DFT results

An O atom (bonded to 1 In, 1 Ga and 1 Zn at 1.81 to 2.14 Å) in amorphous InGaZnO4 of low density (4.75 g/cm³) (defect-free, quenched sample 8) was studied in LAK on r2SCAN geometries (remark: such values missed their lab check; a learned potential made the glass), where its electric quadrupole coupling constant C_Q of the O-17 nucleus equals 4.78 MHz.